{"formula": "Hf–N bond cleavage in HfF3-NH2 (a cluster model of the oxidized hafnium nitride surface) by F⁻ in aqueous solution", "case": "plus 3 explicit H2O, etchant conc. 1 M, route beginning with attachment of the incoming group to the metal", "xc": "ωB97M-V/SMD//B3LYP-D4", "remark": "this method missed its lab check; the metal has fewer neighbors than in many solids, so may react far more easily than its film; the metal may hold too few waters; ωB97M-V's barriers on metals are below measured ones", "gas-phase electronic part of the Gibbs energy barrier at 25 °C [kJ/mol]": 59.2, "continuum solvation part of the Gibbs energy barrier at 25 °C [kJ/mol]": -13.6, "zero-point part of the Gibbs energy barrier at 25 °C [kJ/mol]": -0.4, "thermal enthalpy part of the Gibbs energy barrier at 25 °C [kJ/mol]": -2.0, "entropic (-TΔS) part of the Gibbs energy barrier at 25 °C [kJ/mol]": 5.6}
{"formula": "the reaction CoH(PF3)4* → Co(PF3)4* + H* on Si-terminated CoSi2(111) precovered with 16.1 Si per nm²", "case": "1.49 nm² cell", "xc": "harmonic transition-state theory on RPBE//rev-vdW-DF2", "remark": "no saddle, and the path may rise further; may be too fast, as any rise to the separated fragments isn't counted; the reactant is unbound in this method, so this means little", "log10 of the forward rate constant in s⁻¹ (200 °C)": 7.9, "log10 of the forward rate constant in s⁻¹ (300 °C)": 8.8, "log10 of the forward rate constant in s⁻¹ (400 °C)": 9.5}
{"formula": "α-cristobalite SiO2(101) with 4.9 single silanols per nm²", "case": "Sb atom (in I2Sb; bonded to 2 I, and to O of the surface) of the adsorbed product of the step O-H* + SbI3 → O-SbI2* + HI, coverage 0.61 per nm²", "xc": "r²SCAN ΔSCF on r²SCAN+rVV10 geometries", "remark": "not checked against measurements; the product may have lower forms", "initial-state part of the Sb 3d5/2 shift (relative to Sb bonded to 3 I in gaseous SbI3) [eV]": -0.03}
{"formula": "adsorbate-free Ru (0001) facet", "case": "N atom (bonded to H, C and Si; one of 2 alike) of intact adsorbed SiH2(NHtBu)2, areal coverage of 0.63 per square nanometer", "xc": "PBEsol ΔSCF on r²SCAN+rVV10 geometries", "remark": "its lab check passed, but had no case like this; at best metastable, as a reacted form is lower", "core-level N 1s binding energy (from the Fermi level, calibrated to one measured line) [eV]": 397.84}
{"formula": "the reaction Si3H8* → SiH3SiH2* + SiH3* on Si-terminated Mo3Si(110) precovered with 14.8 F per nm²", "case": "1.35 nm² cell", "xc": "harmonic transition-state theory on optB88-vdW//rev-vdW-DF2", "remark": "the same calculation in rev-vdW-DF2 missed its lab check on clean surfaces' barriers; the layer has a lower arrangement that the search missed; the surface itself rearranges; counts from the reactant's rearranged layer; the top may be too high, as its layer is in a higher form than the reactant's; may include a further rebuilding of the surface; the barrier may be too low, as DFT didn't follow the whole path; an earlier saddle may be higher", "log10 of the reaction probability per collision from the gas (300 °C, if the layer doesn't block it)": -29.9}
{"formula": "a-HfO2/a-In2O3 stack", "case": "O atom (bonded to 3 Hf at 2.06 to 2.40 Å; 1.9 Å from the defect's centre; 1.6 Å into the amorphous HfO2 from the interface) at an O vacancy (charge +2; at the interface) in a stack", "xc": "HSE06 ΔSCF", "remark": "atoms' shifts narrowly missed their lab check; one small model of the interface; includes a wider rearrangement of the stack; includes this model's interface dipole", "core-level O 1s binding-energy shift (relative to the mean line inside the amorphous In2O3 without the defect) [eV]": 0.66}
{"formula": "a-InGaZnO (In:Ga:Zn = 2:3:1)", "case": "H atom (of a hydroxyl; nearest O at 1.004 and 1.68 Å; its O has Zn at 1.94 Å (which has 5 O), In at 2.05 Å (6 O), In at 2.52 Å (6 O)) at interstitial H (charge -1; as a hydroxyl; nearest metals Ga at 2.3 Å, Zn at 2.5 Å, In at 2.6 Å, Ga at 3.1 Å and In at 3.1 Å)", "xc": "LAK on r²SCAN geometries", "remark": "such values missed their lab check, which had only other elements; a learned potential made the glass; metals trap two of the electrons, and in HSE06 such forms are almost never as stable as charge +1; includes a lasting rearrangement of the glass", "quadrupole coupling C_Q of ²H [MHz]": 0.177, "field-gradient asymmetry η": 0.05}
{"formula": "Ti diffusion along the Σ11 [1-10] symmetric tilt boundary with a (332) boundary plane in fcc Al", "xc": "DFT (r2SCAN)", "remark": "this method missed its lab check; may depend on the cell's width", "activation energy in the easiest direction minus the bulk's [eV]": -0.62, "activation energy in the easiest direction minus the bulk's, plus the segregation energy [eV]": -0.72}
{"formula": "reaction Ni(CH2CHCH2)* + H* → Ni* + CH3CHCH2* on Ni/Si-terminated NiSi(010) (axes b < a < c)", "xc": "rev-vdW-DF2", "remark": "this method missed its lab check", "activation barrier from the separately adsorbed reactants [eV]": 0.96}
{"formula": "aqueous cleavage of the Si-Si bond of SiH(OSiH3)(SiH3)-SiH3 (a cluster model of silicon's native oxide) by F⁻ with NH4⁺", "case": "with 3 extra water molecules treated explicitly, 1 mol L⁻¹ preassembled etchant, via an associative pathway", "xc": "ωB97M-V/SMD//B3LYP-D4", "remark": "this method missed its lab check; the change with temperature is unreliable", "Gibbs energy barrier at 80 °C (largest rise from the reactants or any minimum reached first) [kJ/mol]": 83.1, "log10 of the Eyring rate per bond in s⁻¹ (80 °C, 1 mol/L of preassociated etchant)": 0.6}
{"formula": "amorphous Ga-Zn oxide (Ga:Zn = 1:5)", "case": "O atom (bonded to 4 Zn; 2.82 Å from the defect) at interstitial H (charge -1; as H on metal; nearest metals Zn at 1.6 Å, Zn at 1.8 Å, Zn at 3.0 Å, Zn at 3.0 Å and Zn at 3.2 Å)", "xc": "DFT (r2SCAN)", "remark": "such values missed their lab check; a learned potential made the glass; usually not the lowest form at this charge", "quadrupole coupling C_Q of ¹⁷O [MHz]": -3.08, "field-gradient asymmetry η": 0.12}
{"formula": "4H-carborundum", "case": "pair made of a C monovacancy and a H interstitial defect (V_C–H_i), at a cubic (k) C lattice site, total spin moment 1 μB in the 0 charge state and 0 μB in the -1 charge state", "xc": "DD-r²SCAN", "remark": "such values missed their lab check", "relaxation energy (charge 0, from the geometry of charge -1) [eV]": 0.49, "Huang Rhys factor (charge 0, from the geometry of charge -1)": 9.8, "effective phonon energy (charge 0, along the 0/-1 configuration coordinate) [meV]": 44, "relaxation energy (charge -1, from the geometry of charge 0) [eV]": 0.43, "Huang Rhys factor (charge -1, from the geometry of charge 0)": 8.6, "effective phonon energy (charge -1, along the 0/-1 configuration coordinate) [meV]": 44}
{"formula": "the reaction CoCp(CO)2(g) + 5 HCOOH(g) → Co(s) + 12 CO(g) + 15/2 H2(g)", "xc": "r²SCAN+rVV10//rev-vdW-DF2", "remark": "this method missed its lab check, putting depositions too far uphill", "electronic reaction energy [eV]": 14.36, "reaction free energy with each gas at 1 bar (200 °C) [eV]": 3.27, "reaction free energy with each gas at 1 bar (300 °C) [eV]": 1.40, "reaction free energy with each gas at 1 bar (400 °C) [eV]": -0.48}
{"formula": "wurtzite ZnO", "sg": "P63mc", "case": "Cr on Zn's site, charge +1, spin 3/2, about Cs symmetry, nucleus: Zn with 4 O at 1.95 to 2.05 Å, 3.21 Å from the atom with the most spin", "xc": "r²SCAN on HSE06 geometries", "remark": "the isotropic part lacks core polarization", "isotropic ⁶⁷Zn hyperfine coupling a [MHz]": 1.97, "axial ⁶⁷Zn hyperfine coupling b (A∥ = a + 2b) [MHz]": 0.18}
{"formula": "otherwise H-covered Ge(001)-2×1", "case": "reaction Br* + H* → HBr(g) (recombinative desorption) at neighbouring atoms of two dimers in one row (Ge-Br and Sn-H), 2.56 nm² cell", "xc": "RPBE//r²SCAN+rVV10", "remark": "not checked against measurements", "reaction energy (to the separated products) [eV]": 1.39, "reaction energy (to the adsorbed products, before desorption) [eV]": 1.40, "desorption energy of the gaseous product [eV]": 0.00}
{"formula": "amorphous Si2N2O with 1.7 NH2, 3.4 OH and 3.4 NH per nm²", "case": "etch step (*NH)(*O)Si(OH)2 + H2O(g) → (*O)Si(OH)3 + *NH2 (H2O breaking the Si-N back bond; once the site has reacted with 1 H2O), at the Si that starts bonded to O at 1.62, O at 1.63, O at 1.66 and N at 1.71 Å, whose 1.71 Å bond breaks, 1.18 nm² cell", "xc": "rev-vdW-DF2//r²SCAN+rVV10", "remark": "not checked against measurements; one patch of a glass that a learned potential made; one site of one small amorphous model; the surface is metastable, as it has a lower form", "adsorption energy before reaction (negative if bound) [eV]": -0.73, "reaction energy (from the separated reactants to the product, at the best site found) [eV]": 0.74}
{"formula": "β-Ga2O3", "sg": "C2/m", "case": "Tc on Ga's site, charge +2, spin 1, on the Ga site with 6 O at a mean 2.00 Å, about C1 symmetry, nucleus: Ga with 6 O at 1.91 to 2.16 Å, 3.14 Å from the atom with the most spin", "xc": "hybrid DFT (HSE06)", "quadrupole coupling eQVzz/h of ⁶⁹Ga [MHz]": 14.0, "field-gradient asymmetry η": 0.83, "net spin on the atom (in its Voronoi cell) [electrons]": 0.008, "net s spin on the atom (in its PAW sphere) [electrons]": 0.005, "net p spin on the atom (in its PAW sphere) [electrons]": 0.004, "net d spin on the atom (in its PAW sphere) [electrons]": 0.001}
{"formula": "bixbyite indium sesquioxide", "sg": "Ia-3", "case": "pair made of N incorporated on the O sublattice and N incorporated on the O sublattice (N_O–N_O), charge state +1, C2 symmetry", "xc": "PBEsol at r²SCAN's lattice", "bond length N-N (at the defect) [Å]": 1.397}
{"formula": "alpha-quartz germanium oxide", "case": "Rh incorporated on the Ge sublattice (Rh_Ge), atoms exchanged with reservoirs of the pure elements", "xc": "r²SCAN with HSE06 band edges", "remark": "not checked against measurements", "formation energy with Fermi level in mid gap [eV]": 5.75, "most stable charge with Fermi level in mid gap [e]": 0.00}
{"formula": "amorphous Ga-Zn oxide (Ga:Zn = 1:1)", "case": "Ga atom (neighbours O at 1.81, 1.81, 1.94 and 1.99 Å; nearest metal Zn at 2.95 Å), defect-free, quenched sample 4", "xc": "DFT (r2SCAN)", "remark": "not checked against measurements; a learned potential made the glass", "initial-state Ga 1s binding-energy shift (relative to its element's mean in the defect-free film) [eV]": 0.41}
{"formula": "chlorinated α-Al2O3(0001), with 5.1 terminal Cl and 5.1 bridging OH per nm²", "case": "reaction O-H* + Hf(NEtMe)4 → O-Hf(NEtMe)3* + HNEtMe (first ligand exchange), 1.37 nm² cell", "xc": "rev-vdW-DF2//r²SCAN+rVV10", "remark": "r2SCAN+rVV10 missed its lab check on barriers; other bonds change too; the path ends above the lowest product, and the step's own rise may be far lower", "overall barrier (largest rise from any state to a later one, desorption included) [eV]": 2.36}
{"formula": "transition state of the gas-phase protolysis Rh(EtCp)(CO)2 + HBr → RhBr(CO)2 + EtCpH", "case": "singlet path; EtCpH: 1-ethylcyclopentadiene", "xc": "ωB97X-D3(BJ)", "magnitude of the imaginary frequency [cm-1]": 1079, "total Hirshfeld charge on the first reactant's atoms [e]": 0.41}
{"formula": "AlH2(dmap) adsorbed on Ni(111)", "case": "dmap: 1-dimethylamino-2-propoxide", "xc": "detailed balance with unit sticking on optB88-vdW//rev-vdW-DF2", "remark": "the same calculation in rev-vdW-DF2 missed its lab check on binding energies; some starts fell apart, so it may be short-lived", "log10 of the desorption rate constant in s⁻¹ (200 °C)": -7.0, "log10 of the desorption rate constant in s⁻¹ (300 °C)": -2.7, "log10 of the desorption rate constant in s⁻¹ (400 °C)": 0.3}
{"formula": "HfZrO4 (hafnium zirconate)", "sg": "Pc", "case": "pair made of Ti incorporated on the Hf sublattice and a H interstitial defect (Ti_Hf–H_i), polar orthorhombic phase, Hf and Zr in alternate (001) planes, charge 0, spin 1/2, about C1 symmetry, nucleus: Ti with 7 O at 2.08 to 2.36 Å and 1 H at 2.30 Å, part of the defect and with the most spin", "xc": "DD-PBE0 on HSE06 geometries", "remark": "transition-metal guests' couplings missed their lab check; much of the isotropic part may be the PAW potential's error; the orbital term is left out, and may be large", "isotropic ⁴⁷Ti hyperfine coupling a [MHz]": 43.6}